Simulation summary

## hexagonal Al1 Cd2 In1 O5 [P63/mmc]
SevenNet-0 (machine-learned potential) results
remark: without LO-TO splitting
ω_max(Γ): 646 cm^-1

## monoclinic ordered Sn0.75Si0.25O2 [P2/m], at 10 GPa
CHGNet 0.3.0 (machine-learned potential) results
cell volume per atom: 10.9 Å3/atom